Pt₅Ni in P4/mmm, No. 123 | r²SCAN | elastic constant C11 409 GPa | elastic constant C12 155 GPa | elastic constant C13 212 GPa | elastic constant C33 323 GPa | elastic constant C44 88.2 GPa | elastic constant C66 56.7 GPa
Nb4Ni5Sn5 in I-4 | r²SCAN | elastic constant C11 228 GPa | elastic constant C12 88.7 GPa | elastic constant C13 89.7 GPa | elastic constant C33 247 GPa | elastic constant C44 71.7 GPa | elastic constant C66 68.2 GPa